free pair of neutral strontium and mercury atoms, lowest electronic state found, relative to the separate atoms
functional: scalar-relativistic r²SCAN
remark: not checked against measurements
interaction energy (0.35 Å apart): 10310.4 eV
interaction energy (0.4 Å apart): 7112.1 eV
interaction energy (0.45 Å apart): 4998.0 eV
interaction energy (0.5 Å apart): 3554.5 eV
interaction energy (0.6 Å apart): 1929.5 eV
interaction energy (0.7 Å apart): 1130.8 eV

free pair of neutral germanium and technetium atoms, lowest electronic state found, relative to the separate atoms
functional: scalar-relativistic Hartree-Fock
remark: not checked against measurements
interaction energy (0.3 Å apart): 8683.2 eV
interaction energy (0.35 Å apart): 5828.2 eV
interaction energy (0.4 Å apart): 4037.7 eV
interaction energy (0.45 Å apart): 2912.5 eV
interaction energy (0.5 Å apart): 2133.0 eV
interaction energy (0.6 Å apart): 1117.5 eV

free pair of neutral sodium and bismuth atoms, lowest electronic state found, relative to the separate atoms
functional: scalar-relativistic MP2
remark: not checked against measurements; less sure, as one determinant describes the pair poorly
interaction energy (0.8 Å apart): 298.6 eV

an isolated pair of neutral Be and Tc atoms, lowest electronic state found, relative to the separate atoms
functional: scalar-relativistic PBE0
remark: not checked against measurements
interaction energy (0.35 Å apart): 1027.9 eV
interaction energy (0.4 Å apart): 723.1 eV
interaction energy (0.45 Å apart): 520.7 eV
interaction energy (0.5 Å apart): 383.7 eV
interaction energy (0.6 Å apart): 221.0 eV
interaction energy (0.7 Å apart): 132.9 eV

free pair of neutral iron and mercury atoms, lowest electronic state found, relative to the separate atoms
functional: scalar-relativistic r²SCAN
remark: not checked against measurements
interaction energy (0.35 Å apart): 7472.9 eV
interaction energy (0.4 Å apart): 5077.1 eV
interaction energy (0.45 Å apart): 3574.9 eV
interaction energy (0.5 Å apart): 2584.9 eV
interaction energy (0.6 Å apart): 1393.1 eV
interaction energy (0.7 Å apart): 769.9 eV

an isolated pair of neutral I and Au atoms, lowest electronic state found, relative to the separate atoms
functional: scalar-relativistic ωB97M-V
remark: not checked against measurements
interaction energy (0.9 Å apart): 551.5 eV
interaction energy (1 Å apart): 349.3 eV
interaction energy (1.1 Å apart): 221.6 eV
interaction energy (1.2 Å apart): 141.0 eV
interaction energy (1.3 Å apart): 89.98 eV
interaction energy (1.4 Å apart): 57.39 eV

an isolated pair of neutral Be and S atoms, lowest electronic state found, relative to the separate atoms
functional: scalar-relativistic PBE0
remark: not checked against measurements
interaction energy (0.3 Å apart): 730.6 eV
interaction energy (0.35 Å apart): 515.5 eV
interaction energy (0.4 Å apart): 369.6 eV
interaction energy (0.45 Å apart): 269.6 eV
interaction energy (0.5 Å apart): 200.3 eV
interaction energy (0.6 Å apart): 117.2 eV

free pair of neutral argon and scandium atoms, lowest electronic state found, relative to the separate atoms
functional: scalar-relativistic CCSD(T)
remark: not checked against measurements
interaction energy (3 Å apart): 0.209 eV
interaction energy (3.25 Å apart): 0.122 eV
interaction energy (3.5 Å apart): 0.065 eV

free pair of neutral phosphorus and iodine atoms, lowest electronic state found, relative to the separate atoms
functional: scalar-relativistic PBE0
remark: not checked against measurements
interaction energy (1.2 Å apart): 67.84 eV
interaction energy (1.3 Å apart): 45.86 eV
interaction energy (1.4 Å apart): 30.15 eV
interaction energy (1.5 Å apart): 19.07 eV
interaction energy (1.6 Å apart): 11.41 eV
interaction energy (1.8 Å apart): 2.712 eV

free pair of neutral hydrogen and gallium atoms, lowest electronic state found, relative to the separate atoms
functional: scalar-relativistic LDA
remark: not checked against measurements
interaction energy (0.6 Å apart): 39.48 eV
interaction energy (0.7 Å apart): 23.29 eV
interaction energy (0.8 Å apart): 13.36 eV
interaction energy (0.9 Å apart): 7.068 eV
interaction energy (1 Å apart): 3.039 eV
interaction energy (1.1 Å apart): 0.467 eV

free pair of neutral arsenic and xenon atoms, lowest electronic state found, relative to the separate atoms
functional: scalar-relativistic r²SCAN
remark: not checked against measurements
interaction energy (2.2 Å apart): 2.879 eV
interaction energy (2.4 Å apart): 1.826 eV
interaction energy (2.6 Å apart): 1.447 eV
interaction energy (2.8 Å apart): 0.804 eV
interaction energy (3 Å apart): 0.439 eV
interaction energy (3.25 Å apart): 0.196 eV

free pair of neutral beryllium and vanadium atoms, lowest electronic state found, relative to the separate atoms
functional: scalar-relativistic r²SCAN
remark: not checked against measurements; r2SCAN's free V atom has a configuration that isn't the lowest in CCSD(T)
interaction energy (1.2 Å apart): 8.278 eV
interaction energy (1.3 Å apart): 6.061 eV
interaction energy (1.4 Å apart): 4.076 eV
interaction energy (1.5 Å apart): 2.636 eV
interaction energy (1.6 Å apart): 1.495 eV
interaction energy (1.8 Å apart): 0.131 eV